Calculations on orthorhombic SrCe2Au6Ge6 (#69) with SevenNet-l3i5 (machine-learned potential) yield an atomic volume of 21.4 A^3/atom.
Calculations on the (100) face of tetragonal YCoSb2 (#129) (8.5 Å thick film) with optB88-vdW yield a total magnetic moment per atom of 0.09 μ_B/atom.
Calculations on the (100) surface of LaSnO (P4/nmm) (6.1 Å film) with PBEsol yield an electron work function of 2.67 eV.
With LDA, we obtain for monoclinic Ga2AlAsTe3 (#8) (remark: doubtful: it includes the strain energy of another functional's geometry) an enthalpy of formation of -0.29 eV per atom.